First-principles data

α-cristobalite SiO2(101) with 4.9 single silanols per nm², etch step (*O)3Si(OCH3) + HF(g) → (*O)3SiF + CH3OH(g) (HF replacing OCH3), 1.63 nm² cell by rev-vdW-DF2//r²SCAN+rVV10 (remark: r2SCAN+rVV10 missed its lab check on barriers) -> intrinsic activation barrier (referenced to the adsorbed reactants) 1.13 eV, barrier height relative to the separated reactants 0.44 eV, activation energy of the reverse reaction starting from the adsorbed products 1.27 eV